Computed values

a-InGaZnO4 at a low density of 5.24 g/cm³, O atom (bonded to 2 In and 1 Zn; 3.76 Å from the defect) at an O vacancy (charge +2; the missing O was bonded to 1 In, 1 Ga and 1 Zn; nearest metals Zn at 2.2 Å, Ga at 3.0 Å, Zn at 3.4 Å, In at 3.4 Å and Zn at 3.4 Å) by HSE06 on r²SCAN geometries (remark: such values missed their lab check; a learned potential made the glass; the structure isn't a minimum in HSE06; includes a lasting rearrangement of the glass) → NQCC C_Q for ¹⁷O 4.93 MHz